First-principles data

Compound	Symmetry	System	Functional	Remark	Activation energy of diffusion at a fixed vacancy concentration [eV]
TaC (tantalum carbide)	No. 225	silver diffusion via vacancies, on C's site, paired with a vacancy of C	RPBE on r2SCAN geometries	the same calculation in r2SCAN missed its lab check	2.96